Simulation summary

r²SCAN+rVV10 gives As2Se3 (arsenic triselenide) (space group Pnma, No. 62) a me* of 0.30 mₑ. When As2Se3 (phase not stated) is measured, the electron mass is 0.36 m_e.
r²SCAN+rVV10 predicts that CrZn2K2Se4 (space group C2/m, No. 12) has a me* of 1.70 mₑ.
r²SCAN+U gives CrK2H2F8 (space group P2_1/c, No. 14) a me* of 38.00 mₑ.
r²SCAN gives Cd2OS (space group Cmc2_1, No. 36) a me* of 0.13 mₑ.